formula & symmetry & case & theory & avg. m$_h$* at the HSE06 level [m_0] \\
\hline
MgBe$_2$N$_2$ & P-3m1 & - & HSE06 with spin-orbit coupling where it matters, averaged at 300 K, over all directions & 1.29 \\
magnesium silicon arsenide & Pna2$_1$ & carriers: holes & HSE06 with spin-orbit coupling where it matters, averaged at 300 K, over all directions & 0.47 \\
hexaindium heptasulfide & P2$_1$/m & - & HSE06 with spin-orbit coupling where it matters, averaged at 300 K, over all directions & 0.50 \\
Al$_3$PS$_3$ & Pmn2$_1$ & - & HSE06 with spin-orbit coupling where it matters, averaged at 300 K, over all directions & 1.27 \\
Mg$_6$SbAsN$_2$ & P4/mmm & - & HSE06 with spin-orbit coupling where it matters, averaged at 300 K, over all directions & 0.40 \\
TlInS2 & R-3m & - & HSE06 with spin-orbit coupling where it matters, averaged at 300 K, over all directions & 0.36 \\
SrAl$_2$Te$_4$ & I422 & - & HSE06 with spin-orbit coupling where it matters, averaged at 300 K, over all directions & 0.53 \\
Ga$_7$AlSb$_8$ & F-43m & - & HSE06 with spin-orbit coupling where it matters, averaged at 300 K, over all directions & 0.29 \\
MgAl$_2$As$_2$Te & Cmc2$_1$ & carriers: holes & HSE06 with spin-orbit coupling where it matters, averaged at 300 K, over all directions & 0.58 \\